Computed values

| Formula | Space group | System | Functional | Remark | Result |
|---|---|---|---|---|---|
| HgZn₂S₂Te | #156 | phosphorus substitutional on tellurium (next to 4 Zn), 1 in 8 | r2SCAN | - | calculated energy gap between occupied and unoccupied states 0.000 eV |
| 24R-SiC | - | cadmium substitutional on silicon (site 1 of 8), 12.5% Cd | r2SCAN+D4 | - | calculated energy gap between occupied and unoccupied states 0.000 eV |
| In2S3 | I41/amd | Sb substituting for S (site 1 of 3), 1 in 24 | LDA | - | calculated energy gap between occupied and unoccupied states 0.000 eV |
| HfGaF5 | C2/c | Nb substituting for Hf, 1 in 4 | HSE06 | - | calculated energy gap between occupied and unoccupied states 2.828 eV; net spin magnetisation per cell 1 Bohr magnetons |
| petedunnite (CaZnSi₂O₆) | #15 | antimony substitutional on silicon, 1 in 8 | DD-r2SCANH | - | calculated energy gap between occupied and unoccupied states 3.415 eV; net spin magnetisation per cell 1 Bohr magnetons; largest local spin magnetic moment μ_spin 0.211 Bohr magnetons |
| NiGaAlO₄ | #74 | tin substitutional on gallium, 1 in 4 | LDA | not the ground state; doubtful: the moment doesn't fit the electron count, so bands are partly filled on this k-mesh | calculated energy gap between occupied and unoccupied states 0.000 eV |
| In₅AlP₄Sb₂ | #25 | neutral indium antisite on the phosphorus site (site 1 of 3), 24-atom cell | r2SCAN+D3(BJ) | - | calculated energy gap between occupied and unoccupied states 0.000 eV |
| 1T-PtS2 | P-3m1 | Bi substituting for S, 1 in 18 | BEEF-vdW | - | calculated energy gap between occupied and unoccupied states 0.000 eV |
| glaserite-type K₃NaMo₂O₈ | #164 | neutral missing oxygen atom (2-fold site), 42-atom cell | LDA | - | calculated energy gap between occupied and unoccupied states 1.702 eV |
| TaNb₃P₄ | #8 | - | PBEsol | - | calculated energy gap between occupied and unoccupied states 0.000 eV |
| Ca₂AsH | #63 | neutral missing arsenic atom, 32-atom cell | DD-r2SCANH | - | calculated energy gap between occupied and unoccupied states 0.735 eV; net spin magnetisation per cell 1 Bohr magnetons; largest local spin magnetic moment μ_spin 0.051 Bohr magnetons |
| InGaB2As4 | P1 | - | optB86b-vdW | - | calculated energy gap between occupied and unoccupied states 0.147 eV |
| In₅AlPSb₅ | #1 | - | r2SCAN | - | calculated energy gap between occupied and unoccupied states 0.173 eV |
| SnGe13 | Cm | neutral Ge vacancy (site 5 of 13), 42-atom cell | GFN1-xTB (tight binding) | - | calculated energy gap between occupied and unoccupied states 0.000 eV |
| AgCu2BiF8 | I422 | Cr substituting for Cu, 1 in 4 | HSE06 | - | calculated energy gap between occupied and unoccupied states 1.831 eV; net spin magnetisation per cell 7 Bohr magnetons; largest local spin magnetic moment μ_spin 3.268 Bohr magnetons |
| HfTiZn₂ | #123 | tungsten substitutional on titanium, 1 in 8 | LDA | - | calculated energy gap between occupied and unoccupied states 0.000 eV |
| ReCl₃ | #166 | sulfur substitutional on chlorine (site 3 of 3), 1 in 18 | LDA | - | calculated energy gap between occupied and unoccupied states 0.283 eV |
| Cd₂Zn₂Se₃Te | #6 | neutral tellurium antisite on the cadmium site (site 3 of 4), 32-atom cell | r2SCAN+D4 | doubtful: the moment doesn't fit the electron count, so bands are partly filled on this k-mesh | calculated energy gap between occupied and unoccupied states 0.000 eV |
| In₁₀Al₄SiSb₁₃ | #1 | - | PBEsol | - | calculated energy gap between occupied and unoccupied states 0.000 eV |
| PbSnSe₂ | #10 | sulfur substitutional on selenium (site 4 of 4), 1 in 16 | HSE06 | - | calculated energy gap between occupied and unoccupied states 0.041 eV |
| In₇GaTe₄Se₄ | #6 | bismuth substitutional on tellurium (site 1 of 4), 1 in 8 | r2SCAN+D4 | doubtful: the moment doesn't fit the electron count, so bands are partly filled on this k-mesh | calculated energy gap between occupied and unoccupied states 0.000 eV |
| Ag2ZnSnS2Te2 | Fmm2 | - | LDA | - | calculated energy gap between occupied and unoccupied states 0.000 eV |
| RbNaPtAs₂ | #15 | neutral lithium interstitial, 30-atom cell | LDA | - | calculated energy gap between occupied and unoccupied states 0.000 eV |
| BaSrSe₂O₈ | #148 | nitrogen substitutional on oxygen (3-fold site), 1 in 32 | LDA | - | calculated energy gap between occupied and unoccupied states 0.524 eV |